Computed values

crystal	case	method	remark	result
Si(001)-(2×1):H surface, apart from the reacting sites	reaction Si4H10(g) → Si2H5* + Si2H5* (dissociative adsorption) at the two atoms of one dimer (bare Si and bare Si), in-plane supercell area 2.36 nm²	transition-state theory on HSE06-D3(BJ)//r²SCAN+rVV10	r2SCAN+rVV10 missed its lab check on barriers; a lower path may exist	log rate (base 10, s⁻¹ per free site) with the gas at 1 Torr as the initial state, at 400 °C 3.1; log rate (base 10, s⁻¹ per free site) with the gas at 1 Torr as the initial state, at 600 °C 2.5; log rate (base 10, s⁻¹ per free site) with the gas at 1 Torr as the initial state, at 800 °C 2.1; log rate (base 10, s⁻¹ per free site) with the gas at 1 Torr as the initial state, at 1000 °C 1.9; log10 of the rate constant in s⁻¹ from the adsorbed state at 400 °C 8.6; log10 of the rate constant in s⁻¹ from the adsorbed state at 600 °C 9.7
β-Si3N4 (0001) slab with 6.0 surface NH2 and 6.0 surface NH per square nanometer	etch step (*N)2(*NH)SiF + HCl(g) → (*N)(*NH)SiClF + *NH (HCl breaking the Si-N back bond (to *N)), 1.50 nm² slab cell	transition-state theory on rev-vdW-DF2//r²SCAN+rVV10	r2SCAN+rVV10 missed its lab check on barriers; a higher saddle may lie on the way; the saddle covers only a later part of the step	lg(r/s⁻¹) per free surface site at 250 °C, starting from the gas at a pressure of 1 Torr -13.5; lg(r/s⁻¹) per free surface site at 600 °C, starting from the gas at a pressure of 1 Torr -7.1; log10 of the rate constant (s⁻¹) from the adsorbed state at 25 °C -29.5; log10 of the rate constant (s⁻¹) from the adsorbed state at 250 °C -11.2; log10 of the rate constant (s⁻¹) from the adsorbed state at 600 °C -1.5
α-cristobalite SiO2(101) with 4.9 single silanols per nm²	reaction O-SiH3* + H2Se → O-SiH2(SeH)* + H2 (co-reactant's ligand exchange; following O-H* + SiH3(NiPr2) → O-SiH3* + HNiPr2; the grafted Si is bonded to one O of the surface), 1.63 nm² cell	transition-state theory on HSE06-D3(BJ)//r²SCAN+rVV10 with a CCSD(T) cluster correction	r2SCAN+rVV10 missed its lab check on barriers	lg(r/s⁻¹) per vacant site for reaction from the gas phase at 100 °C and 1 Torr -19.8; lg(r/s⁻¹) per vacant site for reaction from the gas phase at 200 °C and 1 Torr -15.4; lg(r/s⁻¹) per vacant site for reaction from the gas phase at 300 °C and 1 Torr -12.5; lg(r/s⁻¹) per vacant site for reaction from the gas phase at 400 °C and 1 Torr -10.4; log10 of the rate constant (s⁻¹) for reaction from the adsorbed state at 100 °C -15.7; log10 of the rate constant (s⁻¹) for reaction from the adsorbed state at 200 °C -10.1
Ge(001)-(2×1):Cl surface, apart from the reacting sites	reaction SiHCl3(g) → SiCl3* + H* (dissociative adsorption) at the two atoms of one dimer (bare Ge and bare Ge), in-plane supercell area 2.56 nm²	transition-state theory on RPBE//r²SCAN+rVV10	r2SCAN+rVV10 missed its lab check on barriers	log rate (base 10, s⁻¹ per free site) with the gas at 1 Torr as the initial state, at 300 °C -11.3; log rate (base 10, s⁻¹ per free site) with the gas at 1 Torr as the initial state, at 400 °C -9.5; log rate (base 10, s⁻¹ per free site) with the gas at 1 Torr as the initial state, at 500 °C -8.1
β-ZrF4(100) with one added ZrF4 unit	ligand transfer F* + AlCl(CH3)2 → CH3* + AlFCl(CH3), which hands CH3 to the added Zr atom (originally bonded to 6 F), 1.54 nm² slab cell	transition-state theory on ωB97M-V//r²SCAN+rVV10	r2SCAN+rVV10 missed its lab check on barriers; a higher saddle may lie on the way; a lower path may exist; a surface atom is also pulled from its site; the products lie above the transition state	lg(r/s⁻¹) per free surface site at 350 °C, starting from the gas at a pressure of 1 Torr 1.2; log10 of the rate constant (s⁻¹) from the adsorbed state at 150 °C -2.2; log10 of the rate constant (s⁻¹) from the adsorbed state at 250 °C 0.3; log10 of the rate constant (s⁻¹) from the adsorbed state at 350 °C 2.0
H-terminated (110) face of diamond	reaction CH3(g) + H* → CH4(g) (abstraction by a radical) at a surface C atom, in-plane supercell area 1.07 nm²	transition-state theory on ωB97M-V//r²SCAN+rVV10	r2SCAN+rVV10 missed its lab check on barriers	log rate (base 10, s⁻¹ per free site) with the gas at 1 Torr as the initial state, at 700 °C 1.8; log rate (base 10, s⁻¹ per free site) with the gas at 1 Torr as the initial state, at 900 °C 2.3; log rate (base 10, s⁻¹ per free site) with the gas at 1 Torr as the initial state, at 1100 °C 2.6
bare germanium (001) wafer surface, 2×1 reconstructed	reaction SiHCl3(g) → SiCl3* + H* (dissociative adsorption; SiCl3 goes to the Sn atom and H to the Ge atom) at the two atoms of one dimer (bare Ge and bare Sn), in-plane supercell area 2.56 nm²	transition-state theory on rev-vdW-DF2//r²SCAN+rVV10	r2SCAN+rVV10 missed its lab check on barriers	log rate (base 10, s⁻¹ per free site) with the gas at 1 Torr as the initial state, at 300 °C -3.2; log rate (base 10, s⁻¹ per free site) with the gas at 1 Torr as the initial state, at 400 °C -2.5; log rate (base 10, s⁻¹ per free site) with the gas at 1 Torr as the initial state, at 500 °C -2.0; log10 of the rate constant in s⁻¹ from the adsorbed state at 300 °C 4.9; log10 of the rate constant in s⁻¹ from the adsorbed state at 400 °C 5.9; log10 of the rate constant in s⁻¹ from the adsorbed state at 500 °C 6.7
Si0.5Ge0.5(100)(2×1) with one F per dimer atom	etch step (*Ge)GeF3 + HF(g) → *GeH + GeF4(g) (HF breaking the last Ge-Ge back bond; once the site has reacted with 2 F2), 1.22 nm² slab cell	transition-state theory on rev-vdW-DF2//r²SCAN+rVV10	r2SCAN+rVV10 missed its lab check on barriers; one random arrangement of the alloy	lg(r/s⁻¹) per free surface site at 25 °C, starting from the gas at a pressure of 1 Torr -23.1; lg(r/s⁻¹) per free surface site at 250 °C, starting from the gas at a pressure of 1 Torr -12.2; lg(r/s⁻¹) per free surface site at 600 °C, starting from the gas at a pressure of 1 Torr -6.3; log10 of the rate constant (s⁻¹) from the adsorbed state at 25 °C -19.0; log10 of the rate constant (s⁻¹) from the adsorbed state at 250 °C -5.7; log10 of the rate constant (s⁻¹) from the adsorbed state at 600 °C 1.4
fluorinated α-Al2O3(0001) with 10.2 F/nm²	ligand transfer F* + SiCl3(CH3) → Cl* + SiFCl2(CH3), which hands Cl to a top Al atom (originally bonded to 2 O and 2 F), 1.37 nm² slab cell	transition-state theory on r²SCAN+rVV10	this method missed its lab check on barriers; the barrier may be largely the molecule's release from another site; the starting site has a lower form	lg(r/s⁻¹) per free surface site at 150 °C, starting from the gas at a pressure of 1 Torr -0.9; lg(r/s⁻¹) per free surface site at 250 °C, starting from the gas at a pressure of 1 Torr -0.6; lg(r/s⁻¹) per free surface site at 350 °C, starting from the gas at a pressure of 1 Torr -0.4; log10 of the rate constant (s⁻¹) from the adsorbed state at 150 °C 5.3; log10 of the rate constant (s⁻¹) from the adsorbed state at 250 °C 6.6; log10 of the rate constant (s⁻¹) from the adsorbed state at 350 °C 7.5
bare Cu(100) facet	reaction H2 → H* + H* (dissociative adsorption), in-plane supercell area 1.01 nm²	transition-state theory on RPBE//r²SCAN+rVV10	r2SCAN+rVV10 missed its lab check on barriers	log rate (base 10, s⁻¹ per free site) with the gas at 1 Torr as the initial state, at 100 °C -4.5; log rate (base 10, s⁻¹ per free site) with the gas at 1 Torr as the initial state, at 200 °C -2.7; log rate (base 10, s⁻¹ per free site) with the gas at 1 Torr as the initial state, at 300 °C -1.5; log rate (base 10, s⁻¹ per free site) with the gas at 1 Torr as the initial state, at 400 °C -0.6
amorphous Si2N2O with 1.7 NH2, 3.4 OH and 3.4 NH per nm²	etch step (*O)2Si(OH)2 + H2O(g) → (*O)Si(OH)3 + *OH (H2O breaking the Si-O back bond; once the site has reacted with 1 H2O), at the Si that starts bonded to O at 1.60, O at 1.63, O at 1.63 and O at 1.63 Å, whose 1.60 Å bond breaks, 1.18 nm² cell	transition-state theory on r²SCAN+rVV10	this method missed its lab check on barriers; its edge-sharing tetrahedra may be unusually reactive; one patch of a glass that a learned potential made; one site of one small amorphous model; the surface is metastable, as it has a lower form	log10 of the rate of passage through the TS in s⁻¹ per free site from the gas-phase reactant at 1 Torr and 250 °C -5.6; log10 of the rate of passage through the TS in s⁻¹ per free site from the gas-phase reactant at 1 Torr and 600 °C -2.7; log10 of the rate constant in s⁻¹ for reaction from the adsorbed state at 25 °C -12.1; log10 of the rate constant in s⁻¹ for reaction from the adsorbed state at 250 °C -1.7; log10 of the rate constant in s⁻¹ for reaction from the adsorbed state at 600 °C 3.8
fluorinated (111) facet of bixbyite In2O3 carrying 3.4 F per square nanometre	ligand transfer F* + SiBr4 → Br* + SiFBr3, which hands Br to a top In atom (originally bonded to 3 O and 3 F), 1.78 nm² slab cell	transition-state theory on rev-vdW-DF2//r²SCAN+rVV10	r2SCAN+rVV10 missed its lab check on barriers; a higher saddle may lie on the way; a lower path may exist; the barrier may be largely the molecule's release from another site	lg(r/s⁻¹) per free surface site at 150 °C, starting from the gas at a pressure of 1 Torr -4.5; lg(r/s⁻¹) per free surface site at 250 °C, starting from the gas at a pressure of 1 Torr -3.6; lg(r/s⁻¹) per free surface site at 350 °C, starting from the gas at a pressure of 1 Torr -2.9
bare 4H-SiC(11-20) surface	etch step CHF3(g) → CF2 (on 1 C and 1 Si) + F (on 1 Si) + H (on 1 C) (CHF3 breaking its C-F bond), 1.07 nm² slab cell	transition-state theory on HSE06-D3(BJ)//r²SCAN+rVV10	not checked against measurements; other bonds change too	lg(r/s⁻¹) per free surface site at 25 °C, starting from the gas at a pressure of 1 Torr 4.6; lg(r/s⁻¹) per free surface site at 250 °C, starting from the gas at a pressure of 1 Torr 3.4; lg(r/s⁻¹) per free surface site at 600 °C, starting from the gas at a pressure of 1 Torr 3.0; log10 of the rate constant (s⁻¹) from the adsorbed state at 25 °C 9.2; log10 of the rate constant (s⁻¹) from the adsorbed state at 250 °C 10.6; log10 of the rate constant (s⁻¹) from the adsorbed state at 600 °C 11.4
uncovered Al(111) surface	etch step CH3Cl(g) → CH3 (on 1 Al) + Cl (on 1 Al) (CH3Cl breaking its C-Cl bond), 1.10 nm² slab cell	transition-state theory on r²SCAN+rVV10	not checked against measurements	lg(r/s⁻¹) per free surface site at 25 °C, starting from the gas at a pressure of 1 Torr -2.4; lg(r/s⁻¹) per free surface site at 250 °C, starting from the gas at a pressure of 1 Torr 0.3; lg(r/s⁻¹) per free surface site at 600 °C, starting from the gas at a pressure of 1 Torr 2.0; log10 of the rate constant (s⁻¹) from the adsorbed state at 25 °C 3.7; log10 of the rate constant (s⁻¹) from the adsorbed state at 250 °C 7.8; log10 of the rate constant (s⁻¹) from the adsorbed state at 600 °C 10.1
hydroxylated β-Ga2O3(010), with 5.8 terminal OH and 5.8 bridging OH per nm²	reaction O-Sn(iPr)(NMe2)2* + H2O → O-Sn(iPr)(NMe2)(OH)* + HNMe2 (co-reactant's ligand exchange; following O-H* + Sn(iPr)(NMe2)3 → O-Sn(iPr)(NMe2)2* + HNMe2; the grafted Sn is bonded to one O and two OH of the surface), 1.37 nm² cell	transition-state theory on r²SCAN+rVV10	this method missed its lab check on barriers; a barrierless path may exist; a higher saddle may lie on the way; the barrier may be largely the molecule's release from another site; the products lie above the transition state; the reference surface relaxed to a lower form	log rate (base 10, s⁻¹ per free site) with the gas at 1 Torr as the initial state, at 200 °C 2.8; log rate (base 10, s⁻¹ per free site) with the gas at 1 Torr as the initial state, at 300 °C 2.5; log rate (base 10, s⁻¹ per free site) with the gas at 1 Torr as the initial state, at 400 °C 2.3; log10 of the rate constant in s⁻¹ from the adsorbed state at 100 °C 0.9; log10 of the rate constant in s⁻¹ from the adsorbed state at 200 °C 3.3; log10 of the rate constant in s⁻¹ from the adsorbed state at 300 °C 4.9
clean InN(0001)-(2×2) with In adatoms	reaction PH3(g) → PH2* + H* (dissociative adsorption; PH2 goes to the In rest atom and H to the In adatom) at an adatom and the nearest rest atom (bare In and bare In), in-plane supercell area 1.30 nm²	transition-state theory on r²SCAN+rVV10	this method missed its lab check on barriers; its electronic state is in doubt	log rate (base 10, s⁻¹ per free site) with the gas at 1 Torr as the initial state, at 400 °C 4.4; log rate (base 10, s⁻¹ per free site) with the gas at 1 Torr as the initial state, at 550 °C 4.1; log rate (base 10, s⁻¹ per free site) with the gas at 1 Torr as the initial state, at 700 °C 3.9